Computed values

According to DFT (r2SCAN), Tl<sub>12</sub>V<sub>4</sub>As<sub>2</sub>O<sub>21</sub> [P-31m, No. 162] has a density-of-states mass of the electrons of 5.25 mₑ, an electron mass in the lightest direction of 2.76 mₑ, an electron mass in the heaviest direction of 6.33 mₑ, an electrons' distance to the next band at their edge of 0.00 eV, a density-of-states mass of the holes of 1.04 mₑ and a hole mass in the lightest direction of 0.88 mₑ. According to r2SCAN+D4, GaTeCl [Pnnm, No. 58] has a density-of-states mass of the electrons of 1.44 mₑ, an electrons' least distance to the next band, among the states near their edge of 0.00 eV, an electron mass in the lightest direction of 0.20 mₑ, an electron mass in the heaviest direction of 3.91 mₑ, an electrons' distance to the next band at their edge of 0.14 eV and a density-of-states mass of the holes of 0.75 mₑ. According to r2SCAN+D4, GST (Ge<sub>2</sub>Sb<sub>2</sub>Te<sub>5</sub>) [P3m1, No. 156] has a density-of-states mass of the electrons of 1.56 mₑ, an electrons' least distance to the next band, among the states near their edge of 0.00 eV, an electron mass in the lightest direction of 0.17 mₑ, an electron mass in the heaviest direction of 1.01 mₑ, an electrons' distance to the next band at their edge of 0.32 eV and a density-of-states mass of the holes of 0.24 mₑ. At the r2SCAN+D4 level, YSI [Pmmn] shows a density-of-states mass of the electrons of 3.53 mₑ, an electrons' least distance to the next band, among the states near their edge of 0.03 eV, an electron mass in the lightest direction of 1.06 mₑ, an electron mass in the heaviest direction of 3.64 mₑ, an electrons' distance to the next band at their edge of 0.14 eV and a density-of-states mass of the holes of 2.07 mₑ. At the DFT (r2SCAN) level, PtSnSe [Pca2<sub>1</sub>, No. 29] shows a density-of-states mass of the electrons of 0.44 mₑ, an electron mass in the lightest direction of 0.14 mₑ, an electron mass in the heaviest direction of 0.24 mₑ, an electrons' distance to the next band at their edge of 0.63 eV, a density-of-states mass of the holes of 1.18 mₑ and a hole mass in the lightest direction of 0.24 mₑ. According to r2SCAN+rVV10, GeAsP [Cmc2<sub>1</sub>, No. 36] has a density-of-states mass of the electrons of 2.36 mₑ, an electron mass in the lightest direction of 0.76 mₑ, an electron mass in the heaviest direction of 1.13 mₑ, an electrons' distance to the next band at their edge of 0.38 eV, a density-of-states mass of the holes of 2.17 mₑ and a hole mass in the lightest direction of 0.40 mₑ. According to DFT (r2SCAN), Mg<sub>2</sub>GaTaO<sub>6</sub> [R3, No. 146] has a density-of-states mass of the electrons of 1.73 mₑ, an electron mass in the lightest direction of 0.77 mₑ, an electron mass in the heaviest direction of 19.73 mₑ, an electrons' distance to the next band at their edge of 1.05 eV, a density-of-states mass of the holes of 3.47 mₑ and a hole mass in the lightest direction of 1.94 mₑ. At the r2SCAN+rVV10 level, RbIn<sub>4</sub>Br<sub>5</sub> [P4/mmm, No. 123] shows a density-of-states mass of the electrons of 0.31 mₑ, an electron mass in the lightest direction of 0.29 mₑ, an electron mass in the heaviest direction of 0.38 mₑ, an electrons' distance to the next band at their edge of 1.24 eV, a density-of-states mass of the holes of 1.00 mₑ and a hole mass in the lightest direction of 0.41 mₑ. At the r2SCAN+rVV10 level, Hg<sub>2</sub>GeO<sub>4</sub> [Fddd, No. 70] shows a density-of-states mass of the electrons of 0.44 mₑ, an electron mass in the lightest direction of 0.25 mₑ, an electron mass in the heaviest direction of 0.64 mₑ, an electrons' distance to the next band at their edge of 3.01 eV, a density-of-states mass of the holes of 4.62 mₑ and a hole mass in the lightest direction of 2.79 mₑ. At the r2SCAN+rVV10 level, LiSr<sub>2</sub>AgSb<sub>2</sub> [P-6m2, No. 187] shows a density-of-states mass of the electrons of 1.094 mₑ, an electron mass in the lightest direction of 0.25 mₑ, an electron mass in the heaviest direction of 1.049 mₑ, an electrons' distance to the next band at their edge of 0.69 eV, a density-of-states mass of the holes of 0.386 mₑ and a hole mass in the lightest direction of 0.152 mₑ. At the DFT (r2SCAN) level, calcium hydride iodide (CaHI) [P4/nmm, No. 129] shows a density-of-states mass of the electrons of 0.85 mₑ, an electron mass in the lightest direction of 0.45 mₑ, an electron mass in the heaviest direction of 0.59 mₑ, an electrons' distance to the next band at their edge of 0.00 eV, a density-of-states mass of the holes of 1.11 mₑ and a hole mass in the lightest direction of 0.32 mₑ. At the r2SCAN+D4 level, ordered HfSe<sub>1.5</sub>S<sub>1.5</sub> [Pm, No. 6] shows a density-of-states mass of the electrons of 1.76 mₑ, an electrons' least distance to the next band, among the states near their edge of 0.48 eV, an electron mass in the lightest direction of 0.10 mₑ, an electron mass in the heaviest direction of 34.31 mₑ, an electrons' distance to the next band at their edge of 0.52 eV and a density-of-states mass of the holes of 3.80 mₑ. At the r2SCAN+rVV10 level, SnBrCl [Pnma, No. 62] shows a density-of-states mass of the electrons of 1.767 mₑ, an electron mass in the lightest direction of 0.29 mₑ, an electron mass in the heaviest direction of 2.438 mₑ, an electrons' distance to the next band at their edge of 0.12 eV, a density-of-states mass of the holes of 2.991 mₑ and a hole mass in the lightest direction of 1.032 mₑ. At the r2SCAN+rVV10 level, Hg2GeSe4 [I-4] shows a density-of-states mass of the electrons of 0.10 mₑ, an electron mass in the lightest direction of 0.10 mₑ, an electron mass in the heaviest direction of 0.12 mₑ, an electrons' distance to the next band at their edge of 1.61 eV, a density-of-states mass of the holes of 1.61 mₑ and a hole mass in the lightest direction of 0.67 mₑ. According to r2SCAN+rVV10, Cu<sub>2</sub>MoSe<sub>4</sub> [I-42m, No. 121] has a density-of-states mass of the electrons of 2.084 mₑ, an electron mass in the lightest direction of 1.253 mₑ, an electron mass in the heaviest direction of 4.416 mₑ, an electrons' distance to the next band at their edge of 0.04 eV, a density-of-states mass of the holes of 1.51 mₑ and a hole mass in the lightest direction of 0.849 mₑ. According to r2SCAN+rVV10, YPtI [R-3m, No. 166] has a density-of-states mass of the electrons of 4.19 mₑ, an electron mass in the lightest direction of 0.72 mₑ, an electron mass in the heaviest direction of 3.79 mₑ, an electrons' distance to the next band at their edge of 1.57 eV, a density-of-states mass of the holes of 8.19 mₑ and a hole mass in the lightest direction of 1.19 mₑ.